Computed values

We ran r2SCAN on a free-standing 0.48 nm diameter [10-10] nanowire of Os (P63/mmc) (6 atoms per repeat) (remark: not checked against measurements; magnetic here, unlike the bulk, perhaps spuriously) and found that its energy per atom relative to the bulk crystal at 0 K is 2.917 eV/atom and its (E − E_bulk)/A at 0 K (A the nominal surface area) is 3.96 J/m2.

When a self-supporting film (orientation (100), thickness 4.02 nm) of titanium(III) nitride (TiN) (Fm-3m, cubic) (19-atomic-layer-thick film) is calculated with r2SCAN (remark: not checked against measurements), the energy per atom relative to the bulk crystal at 0 K is 0.043 eV/atom and the (E − E_bulk)/A at 0 K (A the nominal surface area) is 1.47 J/m2.

We ran r2SCAN on a free-standing wire, 0.57 nm across and running along [010], of platinum monosilicide (PtSi) (Pnma, orthorhombic) (6-atom Pt3Si3 repeat unit) (remark: not checked against measurements; magnetic here, unlike the bulk, perhaps spuriously) and found that its energy per atom relative to the bulk crystal at 0 K is 1.074 eV/atom and its (E − E_bulk)/A at 0 K (A the nominal surface area) is 1.61 J/m2.

We ran r2SCAN on a free-standing wire, 0.95 nm across and running along [100], of rhodium aluminide (RhAl) (Pm-3m, cubic) (16-atom Al8Rh8 repeat unit) (remark: not checked against measurements) and found that its energy per atom relative to the bulk crystal at 0 K is 0.814 eV/atom and its (E − E_bulk)/A at 0 K (A the nominal surface area) is 2.35 J/m2.

We ran RPBE on rescaled r2SCAN geometries on a free-standing wire, 1.73 nm across and running along [100], of scandium trialuminide (Al3Sc) (Pm-3m, cubic) (56-atom Al42Sc14 repeat unit) (remark: not checked against measurements) and found that its energy per atom relative to the bulk crystal at 0 K is 0.352 eV/atom and its (E − E_bulk)/A at 0 K (A the nominal surface area) is 1.39 J/m2.

When a free-standing 0.45 nm diameter [100] nanowire of TiAl (P4/mmm) (indices of the four-atom cell, 4 atoms per repeat, as Al2Ti2) is calculated with PBEsol on rescaled r2SCAN geometries (remark: not checked against measurements), the energy per atom relative to the bulk crystal at 0 K is 1.984 eV/atom and the (E − E_bulk)/A at 0 K (A the nominal surface area) is 2.27 J/m2.

We ran PBEsol on a free-standing 0.93 nm diameter [10-10] nanowire of Co (P63/mmc) (28 atoms per repeat) (remark: not checked against measurements) and found that its energy per atom relative to the bulk crystal at 0 K is 0.853 eV/atom and its (E − E_bulk)/A at 0 K (A the nominal surface area) is 3.08 J/m2.

We ran PBEsol on rescaled r2SCAN geometries on a self-supporting film (orientation (111), thickness 0.88 nm) of elemental rhodium (Rh) (Fm-3m, cubic) (4-atomic-layer-thick film) (remark: not checked against measurements) and found that its energy per atom relative to the bulk crystal at 0 K is 0.469 eV/atom and its (E − E_bulk)/A at 0 K (A the nominal surface area) is 2.43 J/m2.

When a self-supporting film (orientation (111), thickness 1.13 nm) of Al1 Pt1 (P213, cubic) (16 atomic layers thick, inequivalent surfaces, Pt termination on top, cleaved 0.87 Å above the next Al plane) is calculated with r2SCAN (remark: not checked against measurements), the energy per atom relative to the bulk crystal at 0 K is 0.328 eV/atom and the (E − E_bulk)/A at 0 K (A the nominal surface area) is 2.04 J/m2.

When a free-standing wire, 0.8 nm across and running along [100], of tungsten silicide (WSi2) (I4/mmm, tetragonal) (12-atom W4Si8 repeat unit) is calculated with PBEsol on rescaled r2SCAN geometries (remark: not checked against measurements), the energy per atom relative to the bulk crystal at 0 K is 1.225 eV/atom and the (E − E_bulk)/A at 0 K (A the nominal surface area) is 2.93 J/m2.

When a free-standing wire, 0.99 nm across and running along [111], of gold (Au) (Fm-3m, cubic) (31 atoms per unit cell) is calculated with PBEsol on rescaled r2SCAN geometries (remark: not checked against measurements), the energy per atom relative to the bulk crystal at 0 K is 0.567 eV/atom and the (E − E_bulk)/A at 0 K (A the nominal surface area) is 1.30 J/m2.

When a self-supporting film (orientation (110), thickness 0.21 nm) of ruthenium monoaluminide (RuAl) (Pm-3m, cubic) (1 monolayer) is calculated with r2SCAN (remark: not checked against measurements; magnetic here, unlike the bulk, perhaps spuriously), the energy per atom relative to the bulk crystal at 0 K is 1.817 eV/atom and the (E − E_bulk)/A at 0 K (A the nominal surface area) is 2.31 J/m2.

When a free-standing wire, 0.61 nm across and running along [110], of niobium monoarsenide (NbAs) (I41md, tetragonal) (8-atom Nb4As4 repeat unit) is calculated with RPBE on rescaled r2SCAN geometries (remark: not checked against measurements; partly reconstructed from the ideal cut), the energy per atom relative to the bulk crystal at 0 K is 0.515 eV/atom and the (E − E_bulk)/A at 0 K (A the nominal surface area) is 0.70 J/m2.

When a self-supporting film (orientation (0001), thickness 0.48 nm) of molybdenum monophosphide (MoP) (P-6m2, hexagonal) (3 atomic layers, symmetric P termination) is calculated with r2SCAN (remark: not checked against measurements), the excess energy with respect to bulk at 0 K with black P as the reference for surplus atoms is 0.665 eV/atom and the surface energy per nominal area at 0 K (excess atoms referenced to black phosphorus) is 1.76 J/m2.

When a free-standing 1.77 nm thick (10-10) film of WC (P-6m2) (14 atomic layers, unlike faces with the top one C-terminated) is calculated with r2SCAN (remark: not checked against measurements; magnetic here, unlike the bulk, perhaps spuriously), the energy per atom relative to the bulk crystal at 0 K is 0.289 eV/atom and the (E − E_bulk)/A at 0 K (A the nominal surface area) is 3.91 J/m2.

We ran PBEsol on rescaled r2SCAN geometries on a free-standing wire, 0.49 nm across and running along [110], of Al1 Ir1 (Pm-3m, cubic) (6-atom Al3Ir3 repeat unit) (remark: not checked against measurements) and found that its energy per atom relative to the bulk crystal at 0 K is 2.025 eV/atom and its (E − E_bulk)/A at 0 K (A the nominal surface area) is 2.98 J/m2.